First-principles data

Calculations on the (100) surface of C54 TiGe2 [Fddd] (6.3 Å film) with DFT-PBE yield a near-Fermi-level density of states (DOS, window half-width ≈ 0.2 eV) of 0.910 states/eV per atom.
With DFT (r2SCAN), we obtain for hcp Ni(0001) surface [P6_3/mmc, No. 194] (6.0 Å slab) a near-Fermi-level density of states (DOS, window half-width ≈ 0.2 eV) of 1.299 states/eV per atom, an electron spin polarization in an energy window around EF of -77.68 % and a maximum local spin moment of 0.832 μB.
Calculations on Pd3Zn [P6_3/mmc, No. 194] with PW91 yield a near-Fermi-level density of states (DOS, window half-width ≈ 0.2 eV) of 1.057 states/eV per atom.
Calculations on BaAl4 [I4/mmm] with DFT-PBEsol yield a near-Fermi-level density of states (DOS, window half-width ≈ 0.2 eV) of 0.271 states/eV per atom.
With DFT-PBEsol, we obtain for the (001) surface of rock-salt SnSb [Fm-3m] (12.2 Å film) a near-Fermi-level density of states (DOS, window half-width ≈ 0.2 eV) of 0.517 states/eV per atom.
Calculations on MoSi3C4(11-20) surface [P3m1, No. 156] (4.7 Å slab) with DFT-PBE yield a near-Fermi-level density of states (DOS, window half-width ≈ 0.2 eV) of 0.290 states/eV per atom.
With DFT-PBEsol, we obtain for PdNiGe2(010) surface [Pmc2_1, No. 26] (18.0 Å slab) a near-Fermi-level density of states (DOS, window half-width ≈ 0.2 eV) of 0.429 states/eV per atom.
Calculations on MoGeSi [I4mm] with DFT (r2SCAN) (remark: doubtful) yield a near-Fermi-level density of states (DOS, window half-width ≈ 0.2 eV) of 0.085 states/eV per atom.
With DFT-PBE, we obtain for Ni2CuSn(100) surface [Ama2, No. 40] (4.3 Å slab) (remark: doubtful) a near-Fermi-level density of states (DOS, window half-width ≈ 0.2 eV) of 0.660 states/eV per atom.
Calculations on a (10-10) film of ScCuSi (about 11 Å thick (on the ordered crystal's own axes), with Mg for the outermost Sc) with r2SCAN+D3(BJ) yield a near-Fermi-level density of states (DOS, window half-width ≈ 0.2 eV) of 0.407 states/eV per atom.
Calculations on a (110) film of NiAl (about 8 Å thick) with DFT-PBE yield a near-Fermi-level density of states (DOS, window half-width ≈ 0.2 eV) of 0.507 states/eV per atom.
Calculations on HfZr2N3 [Immm, No. 71] with optB86b-vdW yield a near-Fermi-level density of states (DOS, window half-width ≈ 0.2 eV) of 0.319 states/eV per atom.